We ran r2SCAN on MgGa2SiN4 (I-42m, no. 121) and found that its density is 4.70 g/cm³, its energy above competing phases is 29 meV/atom and its cohesive energy is 4.88 eV/atom.

When ordered Mg0.8Cd0.2O (C2/m, no. 12) is calculated with r2SCAN, the magnetic moment is 0.00 μB/atom.

When Fe3SnGe (R-3m, no. 166) is calculated with r2SCAN, the largest atomic moment is 2.57 μB, the magnetisation is 1.09 T, the size of the spin polarisation at Fermi level is 17 % and the lead of parallel spins over the best other order is 6 meV per magnetic atom.

We ran r2SCAN on Mn4NiBi4 (P-1, no. 2) and found that its density is 9.17 g/cm³, its energy above competing phases is 105 meV/atom, its cohesive energy is 2.96 eV/atom and its states at Fermi level is 0.40 per eV per atom.